Calculated properties

formula & space group & method & Vickers hardness (empirical model) [GPa] & longitudinal sound velocity v$_{l}$ (polycrystalline) [km/s] & transverse elastic wave velocity in the polycrystal [km/s] & Debye temperature derived from elastic moduli [K] \\
\hline
Al4Sb3As & P-43m & MACE-MPA-0 (machine-learned potential) & 4.031 & 4.747 & 2.568 & 280.6 \\
ordered AlAs$_{0.75}$P$_{0.25}$ & P-43m & PBEsol & 6.211 & 6.208 & 3.482 & 410.2 \\
InAlGaN$_{3}$ & Cc & r2SCAN+D3(BJ) & 14.62 & 7.369 & 4.090 & 590.3 \\
ordered AlSb$_{0.25}$As$_{0.75}$ & P-43m & PET-OMat-S (machine-learned potential) & 5.391 & 5.403 & 3.085 & 348.4 \\
ordered Ga$_{0.25}$Al$_{0.75}$Sb$_{0.5}$As$_{0.5}$ & Pm & PBEsol & 4.953 & 4.900 & 2.741 & 307.2 \\
SnC$_{3}$Si$_{8}$ & Cm & PBEsol & 13.05 & 8.449 & 5.050 & 667.4 \\
In3AlGa2N6 & P31m & PBE & 10.76 & 6.285 & 3.442 & 477.7 \\
Sn2GeSi9 & P31m & r2SCAN & 8.534 & 6.731 & 4.041 & 471.4 \\
ordered Ga$_{0.25}$Al$_{0.75}$P$_{0.25}$Sb$_{0.5}$As$_{0.25}$ & Pm & PBEsol & 5.166 & 5.157 & 2.876 & 325.6 \\
B3P2N & Cmc21 & GFN1-xTB (tight binding) & 27.48 & 12.12 & 7.651 & 1177 \\
Ge7C & P-43m & GFN1-xTB (tight binding) & 5.469 & 5.099 & 2.670 & 320.9 \\
Si5Ge3 & P-43m & LDA & 9.488 & 6.862 & 4.143 & 499.8 \\